compound, case, functional, remark, "log10 of the backward rate constant in s⁻¹ (300 °C, per site at unit coverages)"
dissociation of adsorbed HF into F* and H* on Mo(110) at a F precoverage of 7.1 nm⁻², 1.12 nm² cell, harmonic transition-state theory on optB88-vdW//rev-vdW-DF2, "the same calculation in rev-vdW-DF2 missed its lab check on clean surfaces' barriers; the layer rearranges into a higher form than its reference, and a lower one may exist", -1.0